Simulation summary

MgMo2O4 (space group #227)
functional: r2SCAN+U+rVV10
E_form: -2.26 eV/atom

CaAu (space group #63)
functional: r2SCAN+rVV10
E_form: -0.81 eV/atom

Bi15Sc16RuS48 (space group #146)
functional: DFT-r2SCAN
E_form: -1.24 eV/atom

ZnHfF6 (space group #148)
functional: r2SCAN+rVV10
E_form: -3.55 eV/atom

Mg8ZnN6 (space group P-1)
functional: DFT-r2SCAN
E_form: -0.76 eV/atom

Pb15ZnTe16 (space group R3m)
functional: HSEsol
E_form: -0.43 eV/atom

SrAgSn (space group #62)
functional: DFT-r2SCAN
E_form: -0.55 eV/atom

La2Ni3 (space group #64)
functional: DFT-r2SCAN
E_form: -0.27 eV/atom